Simulation summary

We ran DFT-r2SCAN on BaTiO3 (space group C2/c) and found that its first moment of the normalized barium partial phonon density of states is 104 cm-1, its first moment of the normalized titanium partial phonon density of states is 333 cm-1 and its first moment of the normalized oxygen partial phonon density of states is 392 cm-1.
When Y3CuSnS7 (space group P63) is calculated with DFT-r2SCAN, the maximum phonon frequency is 397 cm-1, the highest zone-center longitudinal optical phonon frequency is 397 cm-1, the mean phonon frequency is 198 cm-1, the equivalent Debye temperature for the first phonon frequency moment is 380 K, the max. phononic bandgap width is 15 cm-1 and the ZPE is 36.8 meV/atom.
We ran r2SCAN+U on Ba₂FeO₆U (space group Fm3̄m, #225) (evaluated at temperature T = 600 K) and found that its phonon frequency at which cumulative κ_lat reaches 50% of the total is 78 cm-1 and its phonon frequency at which cumulative κ_lat reaches 90% of the total is 320 cm-1.
When MnSe₄Ta₂ (space group C2/m, #12) is calculated with DFT-r2SCAN, the root-mean-square displacement of manganese atoms along a at 298 K is 0.111 Å, the Mn rms displacement from equilibrium along b, ⟨u_b²⟩^(1/2), at 298 K is 0.123 Å, the rms displacement of Mn along c at 298 K is 0.104 Å, the root-mean-square displacement of tantalum atoms along a at 298 K is 0.069 Å, the Ta rms displacement from equilibrium along b, ⟨u_b²⟩^(1/2), at 298 K is 0.073 Å and the rms displacement of Ta along c at 298 K is 0.065 Å.
We ran HSE06 + SOC on n-type carriers in CdCsN₃O₆ (space group R3, #146) (remark: The electrons are so heavy that they may hop rather than move in bands, which the calculation assumes) and found that its largest ratio of power factor to scattering time at room temperature is 9.3 ×10¹⁰ W/(m K² s), its largest ratio of power factor to scattering time at 600 K is 9.1 ×10¹⁰ W/(m K² s) and its largest ratio of power factor to scattering time at 900 K is 7.6 ×10¹⁰ W/(m K² s).
When mobile holes (h⁺) in B₂CaIr₂ (space group Fddd, #70) is calculated with r2SCAN + SOC (remark: The undoped crystal's own electrons and holes change the coefficient by 10 μV/K or more up to 10²¹ per cm³ at 300 K, up to 10²¹ at 600 K and up to 10²¹ at 900 K, and the second set's often at heavier doping and lower temperature too. Those values hang on the overlap, and on giving electrons and holes the same relaxation time. r2SCAN can close a real gap. HSE06 gives these bands no gap), the largest ratio of power factor to scattering time at room temperature is 3.5 ×10¹⁰ W/(m K² s), the largest ratio of power factor to scattering time at 600 K is 11 ×10¹⁰ W/(m K² s) and the largest ratio of power factor to scattering time at 900 K is 19 ×10¹⁰ W/(m K² s).
When ScInS3 (space group P21/m) is calculated with r2SCAN+rVV10, the atomic volume is 24.5 Å3/atom.
We ran DFT-r2SCAN on ScSe₂ (space group C2/m, #12) and found that its atomic volume is 24.5 Å3/atom.
When DyLiO₂ (space group Pnma, #62) is calculated with DFT-r2SCAN, the low-frequency dielectric constant is 14.3.
When F₇LaSi (space group P2₁/c, #14) is calculated with DFT-r2SCAN, the first moment of the normalized lanthanum partial phonon density of states is 142 cm-1, the first moment of the normalized silicon partial phonon density of states is 569 cm-1 and the first moment of the normalized fluorine partial phonon density of states is 333 cm-1.
When CuGeNO (space group Pmc2₁, #26) (evaluated at temperature T = 600 K) is calculated with DFT-r2SCAN, the median mean free path (MFP) of heat-conducting phonons is 34 nm, the v_median of heat-carrying phonons is 2.9 km/s and the median relaxation time of heat-carrying phonons is 10 ps.
We ran r2SCAN and r2SCAN+rVV10 on Ba2HfSe2S2 (space group I4/mmm) and found that its electronic dielectric constant is 6.64, its ionic permittivity is 18.8, its refractive index n is 2.58, its refractive index anisotropy (Δn) is 0.077, its sub-gap reflectivity R is 0.194 and its high-frequency polarizability α∞ is 31.1 Å³ per formula unit.